Simulation summary

compound	space group	method	remark	alloy formation enthalpy from the Ama2 parent compounds AgCd2AlS4 and AgHg2AlS4 [meV/atom]
AgCdHgAlS4	Ama2, No. 40	LDA	doubtful: it includes the strain energy of another functional's geometry	1.265